1. ZrO<sub>2</sub> (polar orthorhombic Pca2₁) doped with Zn on 3.12% of the cation sublattice and charge-balanced by vacancies on 1.56% of O sites, (001) film, 0% biaxial strain, Zr<sub>31</sub>ZnO<sub>63</sub> SQS cell, homogeneous polarization switching with polar and spacer layers interchanged: DFT-LDA (remark: not checked against measurements) polarization reversal barrier 37.0 meV per formula unit, total energy change on polarization reversal with the dopant configuration frozen 20.1 meV per formula unit, ½ΔP on switching, c-axis component 51.8 μC/cm²
2. Sr- and Ta-codoped o-Hf<sub>0.5</sub>Zr<sub>0.5</sub>O<sub>2</sub> (Pca2₁), Sr at 3.12% and Ta at 6.25% of the cation sublattice, at zero stress, one Zr<sub>15</sub>Hf<sub>14</sub>Ta<sub>2</sub>SrO<sub>64</sub> SQS realization, spatially uniform switching, roles of polar and spacer layers exchanged: r2SCAN+rVV10 (remark: not checked against measurements) polarization reversal barrier 55.7 meV per formula unit, total energy change on polarization reversal with the dopant configuration frozen 0.4 meV per formula unit, ½ΔP on switching, c-axis component 53.8 μC/cm²